First-principles data

With PET-OMat-S+D3(BJ) (machine-learned potential), we obtain for Pb2Hg3Te5 in I-4m2 an average volume per atom of 39.9 A^3/atom.
With DFT (PBEsol), we obtain for TaNbRu2Ni4 in Pmm2 an average volume per atom of 12.7 A^3/atom.
With HSE06 hybrid DFT, we obtain for SiSn in P-3m1 an average volume per atom of 27.0 A^3/atom.
With DFT (PBEsol), we obtain for BaSrCd4O6 in C2/m an average volume per atom of 14.7 A^3/atom.